Computed values

We ran RPBE on rescaled rev-vdW-DF2 geometries on F in place of one Ru atom 2.3 Å below the stepped Ru(10-15) surface (remark: the same calculation in rev-vdW-DF2 missed its lab check on pure metals; metastable, as the impurity lies over 1 eV lower away from the site) and found that its substitution energy of F for Ru (F referenced to gas-phase HF minus ½ H2, Ru to solid Ru) is 4.24 eV and its seg. energy (ref. like site at depth 3.9 Å, negative favors this site) is -0.41 eV.